According to GGA-PBEsol, monoclinic Ba2O8I3Br (C2) (remark: doubtful: the cell and its end members may not have kept one structure) has a mixing energy relative to BaO4Br2 and BaO4I2 in the Ccce structure of 1.009 meV atom⁻¹.

At the GGA-PBEsol level, monoclinic Ba2O8IBr3 (C2) (remark: doubtful: the cell and its end members may not have kept one structure) shows a mixing energy relative to BaO4Br2 and BaO4I2 in the Ccce structure of 1.461 meV atom⁻¹.